Formula & System & Theory & Remark & Distance from the emptied site to the nearest Rh (after relaxation) [Å] & Distance from the emptied site to the nearest N (after relaxation) [Å] & Distance from the emptied site to the nearest Al (after relaxation) [Å] & Distance from the moved N to the nearest Rh (after relaxation) [Å] & Distance from the moved N to the nearest N (after relaxation) [Å] & Distance from the moved N to the nearest Al (after relaxation) [Å] \\
\hline
RhAl(110)/w-AlN(0001)/RhAl(110) heterostructure under short-circuit boundary conditions & 8 cation planes thick, CsCl-type RhAl strained to fit the film, abrupt single-domain model, polarized from bottom to top, with one N moved from the film's outermost layer into the electrode at the bottom interface, one per 83 Å², neutral cell & r2SCAN+rVV10 & not checked against measurements; the electrode is strained by up to 6.4%; an electrode reconstructed & 1.53 & 2.86 & 1.71 & 2.24 & 2.88 & 1.89 \\